Simulation summary

Q: What does RPBE on r2SCAN+rVV10 geometries give for the Mo(110)/wz-Al0.67Sc0.33N(0001)/Mo(110) heterostructure under short-circuit conditions (8 cation planes thick, ordered alloy with zigzag chains of the rarer cation, bcc Mo strained to fit the film, abrupt single-domain model, with Ta in place of the metal of the electrode's first plane at its top interface, polarized toward the top interface) (remark: not checked against measurements)?
A: The top-interface electron barrier change from the unmodified interface is 0.03 eV.